{"compound": "tetragonal CoIrNb2Ni8", "space_group": "P-4m2", "system": "1:1 superlattice", "method": "MS-B86bl", "DOS near E_F (about ±0.4 eV) [states/eV per atom]": 0.759, "spin polarization near E_F [%]": -14.56, "maximum site-projected spin moment [μB]": 1.755}
{"compound": "monoclinic RuSiTe4", "space_group": "P2_1/c", "system": "1:1 superlattice", "method": "r²SCAN", "E_form [eV per atom]": -0.03}
{"compound": "Ti2Cu5Ni5", "space_group": "Pmma", "system": "2 + 2 superlattice", "method": "GGA-PBEsol", "volume per atom [Å3/atom]": 11.5}
{"compound": "monoclinic CHf2N2Zr2", "space_group": "P2", "system": "2:2 superlattice", "method": "r²SCAN", "E_form [eV per atom]": -1.47}
{"compound": "TaCoNiAl", "space_group": "R-3m", "system": "2 + 2 superlattice", "method": "EAM (force field)", "isotropic shear modulus μ (Hill approximation) [GPa]": 21.47, "isotropic Young's modulus in the Voigt–Reuss–Hill (VRH) scheme [GPa]": 61.09, "Poisson's ratio (Voigt–Reuss–Hill average)": 0.423, "speed of sound (longitudinal, polycrystalline) [km s⁻¹]": 4.036, "transverse wave speed c_T in a polycrystalline solid [km s⁻¹]": 1.476, "elastic Debye temperature θ_D [K]": 208.4}
{"compound": "cubic Cr2V", "space_group": "Fd-3m", "method": "vdW-DF3-opt1", "volume per atom [Å3/atom]": 12.2}
{"compound": "Ga2SSe2", "space_group": "I41md", "method": "HSE", "median optical transition energy [eV]": 6.779}
{"compound": "Ti2Cr", "space_group": "I4/mmm", "method": "RPA@r²SCAN", "E_form [eV per atom]": 0.10}
{"compound": "MnSeS", "space_group": "P-3m1", "system": "4 + 4 superlattice", "method": "rev-vdW-DF2", "total magnetic moment per atom [Bohr magnetons per atom]": 0.89}
{"compound": "tetragonal Co2RhTi", "space_group": "P4/mmm", "method": "GGA-PBEsol", "theoretical E_gap [eV]": 0.00}
{"compound": "orthorhombic Au2Cu3Zn3", "space_group": "Pmmm", "system": "1:1 superlattice", "method": "GGA-PBEsol", "DOS near E_F (about ±0.4 eV) [states/eV per atom]": 0.293}
{"compound": "orthorhombic AgPdRhZr", "space_group": "Pmmm", "method": "PET-OMAD-S (machine-learned potential)", "volume per atom [Å3/atom]": 15.9}
{"compound": "monoclinic PbS3Th", "space_group": "P2_1/m", "method": "HSE", "volume per atom [Å3/atom]": 25.6}
{"compound": "orthorhombic Ca2InIrPd", "space_group": "Pmmm", "system": "1:1 superlattice", "method": "r²SCAN", "density ρ [g cm⁻³]": 7.258, "avg. NN distance r_NN [Å]": 2.806, "unit cell dimension a [Å]": 4.360, "unit cell dimension b [Å]": 5.879, "lattice parameter c [Å]": 8.812, "mean interatomic distance between iridium and its 3 nearest neighbouring atoms [Å]": 2.671}
{"compound": "orthorhombic Co4NiPdZr4", "space_group": "Pmmm", "system": "1:1 superlattice", "method": "BLYP", "remark": "doubtful: it includes the strain energy of another functional's geometry", "E_form [eV per atom]": -0.36}
{"compound": "tetragonal MoPd3", "space_group": "I4/mmm", "method": "GGA-PBEsol", "volume per atom [Å3/atom]": 14.5}